First-principles data

| formula | space group | system | theory | remark | result |
|---|---|---|---|---|---|
| amorphous Y$_2$Si$_2$O$_7$ with one added Rh atom | - | defect charge +1, energetically preferred site of each cell, arithmetic mean over cells | r2SCAN | a learned potential made the glass | Bader charge of Rh 0.52 e; net spin moment 0.0 μB |
| IrAl | Pm$\bar{3}$m | vacancy-assisted Rh migration, Ir-site substitutional–vacancy pair, vacancy also on the Ir site | r2SCAN | - | Bader charge of Rh (in the lowest state) -1.68 e; magnetic moment of Rh (in the lowest state) 0 μB; relaxation volume (in the lowest state) -6.0 Å³; shortest Rh-Al distance (in the lowest state) 2.58 Å; shortest Rh-Ir distance (in the lowest state) 2.99 Å |
| amorphous Ta$_3$N$_5$ with one added Rh atom | - | q = +3 e, averaged over the simulation cells | r2SCAN | a learned potential made the glass | Bader charge of Rh (at the start of migration) 0.96 e; net spin moment (at the start of migration) 0.0 μB; distance from Rh to its nearest atom (at the start of migration) 1.96 Å; strain energy of the glass (at the start of migration) 2.48 eV |